At the PBEsol+D3 level, GaAl3P2As2 [Amm2, #38] shows a shear modulus (Hill average) of 42.85 GPa, a Young's modulus (Hill average) of 109.5 GPa, a Poisson's ratio (Hill average) of 0.278, a Vickers hardness (empirical estimate) of 6.471 GPa, a longitudinal speed of sound in a polycrystal of 6.292 km/s and a transverse speed of sound in a polycrystal of 3.491 km/s.
At the MS-PBEl level, ZrVMn4 [F-43m, #216] (remark: doubtful) shows a density of states within about 0.4 eV of the Fermi level of 0.951 states/eV per atom, a spin polarisation near the Fermi level of 15.15 % and a largest spin moment on one atom of 2.082 μB.
At the r²SCAN level, TiFeSi [P-62m, #189] shows a largest spin moment on one atom of 1.320 μB.
At the GGA-PBEsol level, SrNi2Si [Pmmn, #59] shows a calculated band gap of 0.00 eV.
At the GGA-PBEsol level, the P(O) defect (site 1 of 2) in Ti2O3 [Immm, #71] (1 in 27) shows a substitution energy of 5.88 eV.
At the HSE level, the Cu(Ni) defect in Sr2NiSi3 [Pmm2, #25] (1 in 4) shows a density of states within about 0.4 eV of the Fermi level of 0.245 states/eV per atom.
According to r²SCAN, UNiSb2 [P4/nmm, #129] has a density of states within about 0.2 eV of the Fermi level of 0.741 states/eV per atom, a spin polarisation near the Fermi level of 43.61 % and a largest spin moment on one atom of 2.218 μB.
At the r²SCAN level, a (11-20) slab of Sr2AsI [R-3m, #166] (4.6 Å film) shows an electron affinity of 2.03 eV.